First-principles data

According to LAK on r2SCAN geometries, an In atom (bonded to 5 O; 3.89 Å from the defect) at an O vacancy (charge 0; the missing O was bonded to 1 Ga and 2 Zn; nearest metals Zn at 1.7 Å, Ga at 1.9 Å, Zn at 2.5 Å, Zn at 3.3 Å and Ga at 3.8 Å) in InGaZnO$_4$ in a low-density amorphous state at 5.53 g/cm³ (remark: such values missed their lab check, which had only other elements; a learned potential made the glass; it may ionize in a larger cell) has a ¹¹⁵In quadrupolar coupling constant C_Q of -219 MHz.